PBE run on NbAl3, (100) film, about 8 Å thick, with W for the outermost Al finished: E_vac − EF = 4.86 eV
PBE+U run on ZnCuO₂ (P3m1), (112̄0) surface, 4.8 Å slab finished: E_vac − EF = 5.54 eV
r2SCAN run on Fe₂TiZrH₂ (Amm2), (010) surface, 9.0 Å slab (remark: doubtful) finished: E_vac − EF = 3.50 eV
PBE run on NiPd (C2/m), (100) surface, 17.4 Å slab finished: E_vac − EF = 5.03 eV
LDA run on Sn₂TaS₃Se₃ (Cm), nanosheet, 2-layer stack (remark: doubtful) finished: E_vac − EF = 5.66 eV
LDA run on Cu₃Ni₂ (C2/m), (100) surface, 10.8 Å slab (remark: doubtful) finished: E_vac − EF = 4.88 eV
r2SCAN run on rock-salt TiN (Fm-3m), (001) surface, 10.5 Å film finished: E_vac − EF = 2.78 eV [measured: TiN (Fm-3m): work function 3.74 eV (approximate value)]
LDA run on alpha-MnTe, (101̄0) surface, 11.0 Å slab (remark: not the ground state) finished: E_vac − EF = 4.88 eV [measured: MnTe (P63/mmc): work function 5.14 eV (film, UPS)]
PBEsol run on Cd₃MgO₄ (Amm2), (010) surface, 4.3 Å slab finished: E_vac − EF = 5.37 eV
PBE run on B20 MnSi (P213), (001) surface, 8.9 Å film finished: E_vac − EF = 4.27 eV
LDA run on CoMnB₄ (Pmm2), (110) surface, 7.1 Å slab (remark: doubtful) finished: E_vac − EF = 5.40 eV
PBEsol run on galena (PbS) (Fm-3m), (110) surface, 6.4 Å film finished: E_vac − EF = 4.37 eV [measured: PbS (Fm-3m): work function 4.8 eV]
SCAN run on TaMo4 (R-3m), (0001) surface, 13.7 Å film finished: E_vac − EF = 4.01 eV
PBE run on WMoSi4 (Cmmm), (010) surface, 7.9 Å film finished: E_vac − EF = 4.43 eV
PBEsol run on AlTi (C2/m), (010) surface, 10.2 Å slab finished: E_vac − EF = 3.48 eV
r2SCAN run on orthorhombic SnAg₃, (100) surface, 7.1 Å slab finished: E_vac − EF = 4.45 eV
r2SCAN run on Ni, (001) surface, 10.6 Å slab finished: E_vac − EF = 4.98 eV [measured: work function 5.22 eV ((001) face)]
r2SCAN run on TiNbB2 (Amm2), (010) surface, 8.2 Å film finished: E_vac − EF = 3.93 eV
WC run on HfNbC2 (Pmmn), (010) surface, 6.9 Å film finished: E_vac − EF = 3.66 eV
RPBE run on Nb₂AsP (Imm2), (010) surface, 6.8 Å slab finished: E_vac − EF = 4.48 eV
PBEsol run on Ir, (110) surface, 16.3 Å slab finished: E_vac − EF = 5.07 eV [measured: work function 5.42 eV (fcc, single crystal, (110) face, field emission retarding potential)]
rev-vdW-DF2 run on Nb₂TaC₃ (Immm), (010) surface, 6.7 Å slab finished: E_vac − EF = 3.94 eV
PBE run on B2 CoAl (Pm-3m), (110) surface, 12.1 Å film finished: E_vac − EF = 4.85 eV
LDA run on Mo₃TaSe₈ (Cm), nanosheet, layer count 1 finished: E_vac − EF = 5.58 eV